formula, space group, case, functional, remark, result
an O dangling bond (backed by two Hf) near the interface of amorphous HfO2 on monolayer WSe2, -, "1.2 Å into the amorphous HfO2 from interface 2, total charge 0, reaction: O-H + H′2 → O-H′ + HH′", HSE06+D3(BJ), "one path at one site in one model; an end point may not be fully relaxed; more than one step, with one saddle converged; the path dips below its start; not checked against measurements", forward barrier 1.02 eV
glassy Ga2O3, -, "O atom (neighbours Ga at 1.80 Å (which has 4 O), Ga at 1.84 Å (4 O), Ga at 2.10 Å (5 O); 2.5 Å from the defect) at an O vacancy (charge 0; the missing O was bonded to 4 Ga; nearest metals Ga at 1.2 Å, Ga at 1.7 Å, Ga at 2.2 Å, Ga at 2.5 Å and Ga at 3.5 Å)", LAK with a full core hole on r²SCAN geometries, such values missed their lab check; a learned potential made the glass, shift of the onset of the O K-edge absorption (relative to the same atom without the defect) -0.02 eV; shift of the centroid of the O K-edge absorption (relative to the same atom without the defect) -0.24 eV
Al, Fm-3m, "Mn-Ti pair (Mn on Al's site and Ti on Al's site), 108-site supercell", PBEsol on rescaled r²SCAN geometries, "not checked against measurements; may not be converged with the k-mesh; only an order of magnitude, with no vibrational entropy", "log10 of the equilibrium pairing constant (the pairs' concentration over the product of the lone atoms', all per host atom, in dilute solution at 100 °C) 2.3; log10 of the equilibrium pairing constant (the pairs' concentration over the product of the lone atoms', all per host atom, in dilute solution at 400 °C) 1.9"
MgO, Fm-3m, "(B_Mg–N_O) defect complex, charge +1, spin 1/2, about Cs symmetry, nucleus: O with 6 Mg at 2.00 to 2.14 Å, 3.18 Å from the atom with the most spin, mean of 2 alike", DD-PBE0 on HSE06 geometries, this charge is never the stable one, isotropic ¹⁷O hyperfine coupling a 0.15 MHz; axial ¹⁷O hyperfine coupling b (A∥ = a + 2b) -0.78 MHz; quadrupole coupling eQVzz/h of ¹⁷O -0.35 MHz; net spin on the atom (in its Voronoi cell) 0.003 electrons
first transition state in the aqueous cleavage of the Si-N bond of Si(NH2)3-N(SiH3)2 (a cluster model of silicon nitride) by H2O2 (keeping its O-O bond), -, "3 further explicit waters, etchant at 1 mol/L, associative path; at this point: Si-O forms", B3LYP-D4/C-PCM, -, Si-N distance (bond to the leaving group) 1.726 Å; magnitude of the imaginary frequency 64 cm-1; Si-O distance (forming bond) 2.505 Å; angle between the forming bond and the bond to the leaving group 80 degrees
ligand-exchange pathway from GeH3CH3 + Al(CH3)3 to GeH2(CH3)2 + AlH(CH3)2 in the gas phase, -, -, ωB97X-D3(BJ), -, reaction entropy at 298 K and 1 bar 6.7 J/(mol K); zero-point contribution to the reaction enthalpy 1.1 kJ/mol
reaction Ru(CH2CHCH2)2(cod)* → Ru(CH2CHCH2)(cod)* + CH2CHCH2* on Ru(0001) precovered with 7.5 NH per nm², -, "1.59 nm² cell, cod: 1,5-cyclooctadiene", RPBE//rev-vdW-DF2, the layer has a lower arrangement that the search missed; it binds differently on the clean surface; the clean surface's value is doubtful, "energy of the transition state less that on the clean surface, both relative to the gas 1.26 eV"
RuAl, Pm-3m, Sb on Al's site, r²SCAN, not checked against measurements, solution energy (against bulk Sb and bulk Al) 1.02 eV
"C-doped GaSb (F-43m, 2.7×10²⁰ cm⁻³, 1.56% of Sb sites substituted)", -, "neutral dopants in a periodic supercell, lattice constants fixed at the undoped r2SCAN+rVV10 values, without SOC", r²SCAN, the same calculation in HSE06 missed its lab check, calculated change in the band gap on doping (between the host-like band edges) -0.105 eV
glassy InGaZnO4, -, "O atom (bonded to 1 In, 1 Ga and 1 Zn; 2.87 Å from the defect) at an O vacancy with one H 3.5 Å away (charge -1; as H on metal; the missing O was bonded to 3 In and 1 Ga; the metals nearest to the vacant site are In at 1.6 Å, In at 1.8 Å, In at 2.2 Å, Zn at 3.5 Å and Ga at 3.6 Å)", HSE06 on r²SCAN geometries, "such values missed their lab check; a learned potential made the glass; metals trap two of the electrons, and in HSE06 such forms are almost never as stable as charge +1", quadrupole coupling C_Q of ¹⁷O 4.10 MHz
(100) surface of AgCl, -, "reaction Ag(DME)* + Cl* → Ag vacancy + AgCl(DME)(g) (DME = 1,2-dimethoxyethane) at a top Ag atom (originally bonded to 4 Cl), 1.81 nm² surface cell", RPBE//r²SCAN+rVV10, "not checked against measurements; the whole slab distorted, so it may not be the real surface", desorption energy of the etch product -0.04 eV
amorphous HfAl2O5, -, "reaction Al-O + H2 → Al-H + H-O of one molecule with one Al-O bond, at one 1.73 Å bond picked for a low product, with the attacked Al bonded to 4 O, and the leaving O to 3 Al at angles of 116° and 125° to the bond", r²SCAN+rVV10, this method missed its lab check on reaction energies; a learned potential made the glass; other bonds change too; the search is unsure in glasses with a metal; the attacked bond doesn't fully break, "free energy of reaction (each gas at 1 bar, 25 °C) 1.18 eV; free energy of reaction (each gas at 1 bar, 400 °C) 1.67 eV; free energy of reaction (each gas at 1 bar, 900 °C) 2.34 eV"
the aqueous cleavage of the Ge-Ge bond of Ge(GeH3)(OH)2-GeH3 (a cluster model of germanium) by OH⁻, -, "4 further explicit waters, etchant at 1 mol/L, associative path", ωB97M-V/C-PCM//B3LYP-D4, this method missed its lab check; ωB97M-V's barriers for Ge and SiGe are far above those from measured etch rates, "Gibbs energy barrier at 25 °C (largest rise from the reactants or any minimum reached first) 54.5 kJ/mol; log10 of the Eyring rate per bond in s⁻¹ (25 °C, 1 mol/L of etchant) 3.2"
zinc blende ZnS, F-43m, "interstitial Ru diffusion, path: the lowest for long-range travel, charge 0", r²SCAN, not checked against measurements, lowest principal value of the saddle's elastic dipole less the ground state's orientation average (positive if it expands the crystal) -0.2 eV; middle principal value of the saddle's elastic dipole less the ground state's orientation average (positive if it expands the crystal) 4.8 eV; highest principal value of the saddle's elastic dipole less the ground state's orientation average (positive if it expands the crystal) 7.4 eV
substitutional C_Si at the coincidence-site interface of C54-structure TiSi2(001) with bcc-Ta(110), -, "1.18 nm² of interface per impurity atom, 6:15 surface cell coincidence, in-plane misorientation 10.7°, Ta slab strained by 1.6% and 0.2%, a axis shortest and c axis longest", r²SCAN, "not checked against measurements; an idealized interface, with no sites tried inside the Ta; a lower, rearranged form isn't counted; the conductor would break within itself first", "free-surface segregation energy from its most stable form, off the lattice sites beside an empty Si site, in bulk TiSi2 (negative if bound) (solute on the Ta fracture surface) -3.83 eV"
amorphous indium silicon oxide (In:Si = 14:1 in atomic ratio) with interstitial hydrogen, -, "structure 5, 152 atoms per cell, EF = EC, μ = ½E(H2)", HSE06 (relaxed in HSE06), a learned potential made the glass; not checked against measurements; includes a lasting rearrangement of the glass, "formation energy at the most stable site (charge -1, as a hydroxyl beside two trapped electrons) 0.43 eV"
alpha-quartz SiO2, P3221, "(P_Si–Zr_Si) defect complex, charge 0, spin 1/2, about C1 symmetry, nucleus: O with 1 P at 1.60 Å and 1 Si at 1.63 Å, 1.6 Å from the atom with the most spin", HSE, this charge is never the stable one, net p spin on the atom (in its PAW sphere) 0.022 electrons
wurtzite BeO, P63mc, "interstitial Ti diffusion, path: the lowest for long-range travel within one plane, charge +2", r²SCAN, the supercell may bias an open shell's anisotropy; not checked against measurements, slope of the migration barrier with tensile biaxial strain in the (001) plane 82 meV/%; slope of the migration barrier with tensile strain under uniaxial stress along [100] (minimum over orientations) -20 meV/%; slope of the migration barrier with tensile strain under uniaxial stress along [100] (maximum over orientations) 70 meV/%
"Si-substituted cubic SrTiO3 (Pm-3m) ([Si] = 1.0×10²¹ cm⁻³, 6.25% of Ti sites)", -, "without spin-orbit coupling, periodic arrangement of neutral dopant atoms, undoped bulk r2SCAN cell dimensions", TASK on r²SCAN geometries, not checked against measurements, shift on doping of the lowest level into which the valence band edge splits -0.042 eV; spectral weight of the lowest level into which the valence band edge splits 17 %; shift on doping of the second-lowest level into which the valence band edge splits 0.079 eV; spectral weight of the second-lowest level into which the valence band edge splits 81 %
alpha-Al2O3, R-3c, "interstitial Ir, charge +2, spin 1/2, about Ci symmetry, nucleus: O with 4 Al at 1.88 to 2.08 Å and 1 Ir at 2.22 Å, 2.22 Å from the atom with the most spin, mean of 2 alike", DD-PBE0 on HSE06 geometries, -, isotropic ¹⁷O hyperfine coupling a -117 MHz; axial ¹⁷O hyperfine coupling b (A∥ = a + 2b) -25.5 MHz; quadrupole coupling eQVzz/h of ¹⁷O 1.92 MHz; net spin on the atom (in its Voronoi cell) 0.150 electrons
"wurtzite-type ZnO(10-10), clean surface", -, "ligand transfer O* + GeF4 → O-GeF3* + F*, which hands F to a top Zn atom (originally bonded to 3 O), 1.34 nm² surface cell", HSE06-D3(BJ)//r²SCAN+rVV10, not checked against measurements; a higher saddle may lie on the way; the saddle covers only a later part of the step; the saddle covers only part of the step, reverse barrier 0.43 eV
Ni2Si, Pnma, "Co2Si-type structure, axes b < a < c, in shear on (010) along [001], other stresses relaxed", r²SCAN, -, "lowest phonon frequency (of the zone-centre optical modes, negative if imaginary, at 14% shear strain) 2.50 THz"
amorphous phase of In-Ga-Zn-O with 1:3:6 cation stoichiometry, -, "O atom (bonded to 1 In, 1 Ga and 1 Zn; 2.86 Å from the defect) at an O vacancy holding one H (charge -1; as H on metal; the missing O was bonded to 4 Zn; nearest metals Zn at 1.6 Å, Zn at 1.8 Å, Zn at 1.8 Å, Zn at 2.3 Å and Zn at 3.1 Å)", HSE06 on r²SCAN geometries, "such values missed their lab check; a learned potential made the glass; metals trap two of the electrons, and in HSE06 such forms are almost never as stable as charge +1", quadrupole coupling C_Q of ¹⁷O 5.79 MHz
SiFI2(ads) → SiFI(ads) + I(ads) on tetragonal MoSi2(110) (Mo/Si termination), -, -, harmonic transition-state theory on r²SCAN+rVV10//rev-vdW-DF2, the same calculation in rev-vdW-DF2 missed its lab check on barriers, "log10 of the forward rate constant in s⁻¹ (200 °C) 10.6; log10 of the forward rate constant in s⁻¹ (300 °C) 10.9; log10 of the forward rate constant in s⁻¹ (400 °C) 11.2; log10 of the backward rate constant in s⁻¹ (300 °C, per site at unit coverages) 12.6"
Ni(CH2CHCH2)Cp adsorbed on Ni/Si-terminated NiSi(111) precovered with 3.5 CH3 per nm², -, 1.16 nm² cell, rev-vdW-DF2, -, shortest bond from adsorbate Ni to surface Si 2.35 Å; shortest bond from adsorbate C to surface Si 1.91 Å; longest Ni-C bond length within the adsorbate 2.21 Å; longest C-C bond length within the adsorbate 1.50 Å
one adsorbed P atom on the bare (10-10) surface of AlN, -, -, r²SCAN+rVV10, -, distance to the nearest N atom (at its lowest site) 1.83 Å; height above the clean surface's outermost atom (at its lowest site) 1.59 Å; Bader charge (at its lowest site) -0.12 e; magnitude of its Hirshfeld spin moment (at its lowest site) 0.74 μB
magnesium-doped germanium (Fd-3m) with a substitutional dopant concentration of 6.8×10²⁰ cm⁻³ (1.56 at.%), -, "neutral dopants in a periodic supercell, undoped r2SCAN lattice parameters, without SOC, CBM taken at L", LAK on r²SCAN geometries, the same calculation in HSE06 missed its lab check, calculated change in the band gap on doping (between the host-like band edges) -0.150 eV
amorphous phase of In-Ga-Zn-O with 10:1:1 cation stoichiometry, -, "O atom (bonded to 4 In; 2.95 Å from the defect) at an O vacancy with one H 2.5 Å away (charge -1; as H on metal; the missing O was bonded to 2 In and 1 Ga; the metals nearest to the vacant site are In at 1.4 Å, Ga at 1.6 Å, In at 2.2 Å, In at 3.2 Å and In at 3.5 Å)", r²SCAN, "such values missed their lab check; a learned potential made the glass; metals trap two of the electrons, and in HSE06 such forms are almost never as stable as charge +1", quadrupole coupling C_Q of ¹⁷O -2.04 MHz; field-gradient asymmetry η 0.49
monoclinic HfO2, P21/c, "Lu on Hf's site next to interstitial Li, charge +1, spin 1/2, about C1 symmetry, nucleus: O with 1 Li at 1.80 Å, 2 Hf at 2.05 to 2.16 Å and 1 Lu at 2.21 Å, 2.82 Å from the atom with the most spin", DD-PBE0 on HSE06 geometries, "the sign means little, as η is near 1", quadrupole coupling eQVzz/h of ¹⁷O 0.90 MHz
"zinc and tungsten co-doped Hf0.5Zr0.5O2, antipolar orthorhombic phase (Pbca), at 6.25% and 6.25% of cation sites, respectively", -, "σ = 0, single SQS configuration, Hf14Zr14Zn2W2O64", r²SCAN+rVV10, -, effective coordination number of W 6.6; mean bond length of W 1.979 Å; effective coordination number of O 3.3; mean bond length of O 2.118 Å
a-Ga-Zn-O (cation ratio Ga:Zn = 2:1), -, "Ga atom (bonded to 5 O at 1.85 to 2.02 Å), pristine structure from quench run 4", HSE06 on r²SCAN geometries, such values missed their lab check; a learned potential made the glass, quadrupole coupling C_Q of ⁷¹Ga 8.5 MHz
ordered Hf0.5Zr0.5O2, P21, "Fe_i defect, alloy with an ordered atomic arrangement", r²SCAN with HSE06 band edges, a lower state may be missing; the carriers may be the host's own; a charge may not be stable, highest stable charge 5 e